| crystal | symmetry | case | functional | result |
|---|---|---|---|---|
| K3Tl3H4F2 | C2 | - | r2SCAN | mean distance from the Tl site to its 6 nearest neighbours 2.766 Å |
| RuRhCo4 | C2/m | - | BEEF-vdW | density of states within about 0.2 eV of the Fermi level 1.377 states/eV per atom; spin polarisation near the Fermi level -46.10 %; largest spin moment on one atom 1.906 μB |
| Ba2CaRu3O9 | R-3m | - | r2SCAN | formation energy -1.99 eV per atom |
| Au2Ag2Sn3 | Amm2 | - | MVS | density of states within about 0.2 eV of the Fermi level 0.333 states/eV per atom |
| TiPt2S5Se | P3m1 | +1% biaxial strain parallel to (0001) | HSE06+D3(BJ) | calculated smallest direct gap 0.896 eV |
| Ni2IrPtCu2Al2 | P-4m2 | - | LAK | density of states within about 0.2 eV of the Fermi level 0.529 states/eV per atom |
| Cs6AgAuSe2 | P-6m2 | - | AM05 | hole mass (harmonic mean over directions) 2.500 m_e |
| NiAlPb | F-43m | - | LDA | density of states within about 0.2 eV of the Fermi level 0.343 states/eV per atom; mean Fermi velocity 9.474 10⁵ m/s |